Calculated properties

Q: What does r2SCAN, for the best-conducting or the mean polarisation give for Pt2Si [I4/mmm] (remark: above a zero of ε1 at 3.58 eV that is too damped to count)?
A: The lowest plasmon energy for the electric field along the most conductive direction or averaged over directions is 22.34 eV.